Task: estimate the rev-vdW-DF2 result for the conversion of adsorbed CH2CH and adsorbed oxygen into adsorbed CH2C and adsorbed OH on Mo(321) (remark: this method missed its lab check).
Answer: energy barrier measured from the isolated adsorbed reactants 1.15 eV

Q: What does ωB97M-V//r²SCAN+rVV10 give for the reaction O-H* + HfCl4 → O-HfCl3* + HCl at a full inhibitor layer of trimethoxy(propyl)silane (bound by Si(nPr)(OMe)3 + H* → SiC5H13O2* + CH4O; 2.0 per nm²) on amorphous TiO2 with 4.1 OH/nm² (lateral cell area: 1.46 nm²) (remark: not checked against measurements; one patch of a glass that a learned potential made)?
A: The ΔE, separated reactants → separated products is -1.14 eV.

Q: What does r2SCAN meta-GGA give for Ag substituting for Cu at the (101)[010] symmetric tilt grain boundary in θ-CuAl2 (GB solute coverage = 1.08 atoms nm⁻²) (remark: not checked against measurements; a lower structure of the clean boundary exists)?
A: The segregation energy from the same sort of site in bulk CuAl2 (negative if bound) at the most stable site is -0.23 eV.

Q: What does rev-vdW-DF2//r²SCAN+rVV10 give for the removal of one surface atom as MgBr2(g) on initially bare MgO(100) after substitution of 0.7 O per nm², each by 2 Br (lateral cell area of 1.41 nm²) (remark: not checked against measurements; an upper bound)?
A: The E_removal (easiest site found, any ligands from the surface) is 5.14 eV.

Q: What does r²SCAN-D4//PBE0-D3(BJ) give for the gas-phase reaction BiH2(NH2) → BiH2 + NH2 (remark: not checked against measurements)?
A: The bond dissociation energy at 298 K (as an enthalpy) is 201.3 kJ/mol.

Q: What does RPA+rSE@PBEsol//r²SCAN+rVV10 give for TiCl4 adsorption complex on hydroxylated m-HfO2(-111) (2.3 terminal OH/nm², 2.3 bridging OH/nm², 2.3 H2O/nm²) (adsorbed without dissociation, 0.76/nm²) (remark: not checked against measurements; partly dissociated, with a bond stretched by over 18%; a bond of the surface opens)?
A: The energy of adsorption, negative when adsorption is favorable is -1.95 eV.

Task: estimate the r²SCAN+rVV10 on rescaled rev-vdW-DF2 geometries result for interstitial N in the Ru(0001) subsurface (3 N* per cell, areal density 5.2 nm⁻², weakest-binding one moved to its minimum-energy site 2.15–4.3 Å under the surface, other N* staying adsorbed) (remark: the same calculation in rev-vdW-DF2 missed its lab check on pure metals).
Answer: relative energy (on-surface nitrogen taken as zero) 2.28 eV

Task: estimate the HSE06 on r²SCAN geometries result for an O atom (bonded to 1 In, 1 Ga and 2 Zn; 1.99 Å from the defect) at an O vacancy (charge +2; the missing O was bonded to 1 In and 2 Ga; nearest metals Ga at 1.6 Å, Ga at 2.1 Å, In at 2.3 Å, In at 3.3 Å and Zn at 3.6 Å) in melt-quenched amorphous InGaZnO4 (quench rate 270 K/ps) (remark: such values missed their lab check; a learned potential made the glass; includes a lasting rearrangement of the glass).
Answer: ¹⁷O QCC (C_Q) -3.05 MHz